First-principles data

## hydroxylated (-111) surface of monoclinic HfO₂ with 2.3 terminal OH/nm² and 2.3 bridging OH/nm², band of the antisymmetric Hf-O stretch of O bonded to three Hf (mixed with the skeletal bend at Hf bonded to Cl and six O; one mode per cell) at the reacting site after the step O-H* + HfCl4 → O-HfCl3* + HCl, 1.3 nm² per periodic cell
r2SCAN+rVV10 results
remark: such values missed their lab check in r2SCAN+rVV10; the product may have lower forms
harmonic wavenumber: 668 cm-1
harmonic wavenumber with D in place of H: 681 cm-1

## otherwise H-covered Si(111), band of the symmetric Si-Cl stretch of Cl bonded to Si (mixed with the Si-Si stretch of SiH bonded to two Cl and Si; one mode per cell) at the reacting site after the step SiH2Cl2(g) → SiHCl2* + H* (at two neighbouring top atoms (bare Si and bare Si)), 1.2 nm² cell
rev-vdW-DF2 results
remark: the product may have lower forms
harmonic wavenumber: 517 cm-1

## hydroxylated α-Al2O3(0001), with 15.3 bridging OH per nm², band of the C-H stretch of CH3 bonded to O (one mode per cell) at the reacting site after the step O-H* + Hf(OMe)4 → O-Hf(OMe)3* + MeOH, 1.4 nm² cell
PBEsol results
remark: such values missed their lab check in r2SCAN+rVV10; the product may have lower forms
harmonic wavenumber: 2915 cm-1

## hydroxylated MgO(111), with 13.1 bridging OH per nm², band of the symmetric C-H stretch of CH3 bonded to Si (3 modes per cell) at the reacting site after the step O-H* + SiMe3(NMe2) → O-SiMe3* + HNMe2, 0.9 nm² cell
PBEsol results
remark: such values missed their lab check in r2SCAN+rVV10; the product may have lower forms
harmonic wavenumber (intensity-weighted mean): 2930 cm-1

## amorphous SiO₂ slab bearing 4.1 OH per square nanometer of surface, band of the scissor of CH2 bonded to C and Si (one mode per cell) at the reacting site after the step O-H* + Si(nPr)Cl3 → O-Si(nPr)Cl2* + HCl, 1.5 nm² per periodic cell
r2SCAN+rVV10 results
remark: such values missed their lab check in r2SCAN+rVV10; one small patch, and a learned potential made the glass; the product may have lower forms
harmonic wavenumber: 1419 cm-1
harmonic wavenumber with D in place of H: 1051 cm-1

## β-Si3N4(0001) with 6.0 NH2 and 6.0 NH per nm², band of the antisymmetric C-H stretch of CH3 bonded to O (mixed with the symmetric C-H stretch of CH3 bonded to C; 2 modes per cell) at the reacting site after the step N-H* + Hf(MeCp)2Me(OMe) → N-Hf(MeCp)2(OMe)* + CH4, 1.5 nm² cell
r2SCAN+rVV10 results
remark: such values missed their lab check in r2SCAN+rVV10; the product may have lower forms
harmonic wavenumber (intensity-weighted mean): 3018 cm-1
anharmonic wavenumber (Morse estimate): 2885 cm-1
harmonic wavenumber with D in place of H: 2239 cm-1

## cubic yttrium sesquioxide (Ia-3), Hf incorporated on the Y sublattice adjacent to N incorporated on the O sublattice, charge +1, C1 symmetry, local vibrational mode: the only one, mainly a stretch of Hf-N
r2SCAN results
remark: its lab check passed, but had no case like this; may lie within the host's longitudinal optical band
harmonic wavenumber: 646 cm-1
harmonic wavenumber (¹⁵N in place of ¹⁴N at the defect's N): 638 cm-1

## beta-Ga2O3 (C2/m), C on O's site next to interstitial H, charge -1, at a 3-fold site of O, Cs symmetry, local vibrational mode: the highest of 4, mainly a stretch of C-H
RPBE at r2SCAN's lattice results
harmonic wavenumber: 3158 cm-1

## otherwise H-saturated Ge(110) surface, band of the bend of GeH bonded to three Ge (mixed with the wag of AsH2 bonded to Ge; 5 modes per cell) at the reacting site after the step AsH3(g) → AsH2* + H* (at two bonded surface atoms (bare Ge and bare Ge)), 1.4 nm² per periodic cell
rev-vdW-DF2 results
remark: the product may have lower forms
harmonic wavenumber (intensity-weighted mean): 545 cm-1

## gaseous PH2Br, name: bromophosphine
ωB97X-D3(BJ) results
harmonic wavenumber (mode 1 of 6 in ascending order): 424 cm-1
harmonic wavenumber (mode 2 of 6 in ascending order): 827 cm-1
harmonic wavenumber (mode 3 of 6 in ascending order): 845 cm-1
harmonic wavenumber (mode 4 of 6 in ascending order): 1134 cm-1
harmonic wavenumber (mode 5 of 6 in ascending order): 2451 cm-1
harmonic wavenumber (mode 6 of 6 in ascending order): 2458 cm-1

## gaseous TeBr3⁺, singlet, cation of: tellurium tribromide
ωB97X-D3(BJ) results
harmonic wavenumber (mode 1 of 6 in ascending order): 88 cm-1
harmonic wavenumber (mode 2 of 6 in ascending order): 89 cm-1
harmonic wavenumber (mode 3 of 6 in ascending order): 115 cm-1
harmonic wavenumber (mode 4 of 6 in ascending order): 298 cm-1
harmonic wavenumber (mode 5 of 6 in ascending order): 304 cm-1
harmonic wavenumber (mode 6 of 6 in ascending order): 304 cm-1

## gaseous AuBr2⁻, singlet, anion of: gold dibromide
ωB97X-D3(BJ) results
harmonic wavenumber (mode 1 of 4 in ascending order): 70 cm-1
harmonic wavenumber (mode 2 of 4 in ascending order): 70 cm-1
harmonic wavenumber (mode 3 of 4 in ascending order): 205 cm-1
harmonic wavenumber (mode 4 of 4 in ascending order): 253 cm-1

## bare GaAs(110), band of the Ga-Cl stretch of Cl bonded to Ga (one mode per cell) at the reacting site after the step HfCl4 → HfCl3* + Cl*, 1.4 nm² cell
rev-vdW-DF2 results
remark: the product may have lower forms
harmonic wavenumber: 341 cm-1

## 4H-SiC (P63mc), As on Si's site next to C on Si's site, 4H polytype, charge +1, C1 symmetry, local vibrational mode: the 2nd highest of 6 found about its light atoms, mostly of atoms other than the defect's C, in a phonon gap
PBEsol at r2SCAN's lattice results
remark: its lab check passed, but had no case like this; the defect has a further local mode, which wasn't calculated
harmonic wavenumber: 701 cm-1

## gaseous RuOI⁺, singlet, cation of: iodooxoruthenium
ωB97X-D3(BJ) results
remark: a ground state's spin is unsure
harmonic wavenumber (mode 1 of 3 in ascending order): 106 cm-1
harmonic wavenumber (mode 2 of 3 in ascending order): 287 cm-1
harmonic wavenumber (mode 3 of 3 in ascending order): 1092 cm-1

## orthorhombic Si₂N₂O (disilicon dinitride oxide) (Cmc2₁), P incorporated on the Si sublattice adjacent to H in an interstitial position, charge 0, C1 symmetry, local vibrational mode: the 3rd highest of 4, a bend or wag of H across its bond to P
RPBE at r2SCAN's lattice results
remark: may lie within the host's longitudinal optical band
harmonic wavenumber: 1239 cm-1

## gaseous Y(SH)⁻, doublet, anion of: (sulfanyl)yttrium
ωB97X-D3(BJ) results
harmonic wavenumber (mode 1 of 3 in ascending order): 250 cm-1
harmonic wavenumber (mode 2 of 3 in ascending order): 395 cm-1
harmonic wavenumber (mode 3 of 3 in ascending order): 2612 cm-1

## H-covered In0.5Ga0.5P(001)-2×2, band of the rock of PH2 bonded to P (one mode per cell) at the reacting site after the step PH3(g) + H* → PH2* + H2(g) (at a surface P atom; with one H on each dimer), 1.3 nm² per periodic cell
rev-vdW-DF2 results
remark: the product may have lower forms
harmonic wavenumber: 715 cm-1

## pristine Ru(0001), band of the bend of CH bonded to two C and Ru (mixed with the bend of NH bonded to C and Ru; C-C stretch of CH bonded to two C and Ru; the 4th highest in wavenumber of 7 such; 3 modes per cell) at the reacting site after the step aniline → NHPh* + H* (aniline dissociates at a bond to H), 1.0 nm² per periodic cell
rev-vdW-DF2 results
remark: such values missed their lab check in r2SCAN+rVV10; the product may have lower forms
harmonic wavenumber (intensity-weighted mean): 1095 cm-1